First-principles data

orthorhombic Ge$_4$Ir in Ccce
functional: PET-MAD-S 1.6 (machine-learned potential)
remark: doubtful: it relaxed to a cell whose proportions differ from the given one's by over 8%
bulk modulus B$_0$: 106 GPa

orthorhombic BNi$_2$Pt in Cmcm
functional: DFT (r2SCAN)
bulk modulus B$_0$: 244 GPa

cubic NiPt$_3$Si$_8$ in Pm$\bar{3}$m
functional: DFT (PBEsol)
bulk modulus B$_0$: 155 GPa

monoclinic AlAs$_3$In$_2$ in C2
functional: PET-OMAD-S (machine-learned potential)
bulk modulus B$_0$: 58 GPa